First-principles data

compound  space group  method  remark  formation energy per atom [eV per atom]  measured
Mo3Ag  No. 221  vdW-DF2  -  0.45  -
InAl2P2As  I-4m2  GGA-PBEsol  -  -0.40  -
ScAg2Mg  No. 225  DFT-LDA  -  -0.33  -
TaMo3  No. 65  GGA-PBEsol  -  -0.07  -
rock-salt hafnium(IV) carbide  No. 225  r²SCAN  -  -1.14  formation enthalpy -225.9 kJ/mol, or -1.171 eV/atom (cubic, 298 K)
RuPtAgGa  No. 216  rVV10  -  0.04  -
YInN2  R-3m  GGA-PBE  doubtful: it includes the strain energy of another functional's geometry  -0.70  -
Nb2RuC  No. 194  GGA-PBEsol  -  -0.37  -